Computed values

Compound, Symmetry, Case, Functional, Result
NbOTe, "Pmn21, No. 31", -, RPBE, D(E) averaged from about 0.2 eV below to about 0.2 eV above E_F 0.636 states/eV per atom
InSbPAs, "Pmm2, No. 25", -1.5% biaxial strain in the (010) plane, PBEsol, D(E) averaged from about 0.2 eV below to about 0.2 eV above E_F 0.303 states/eV per atom; energy difference ΔE with respect to the unstrained lattice 3.808 meV/atom; ⟨σ_∥⟩ (tension positive) -1.687 GPa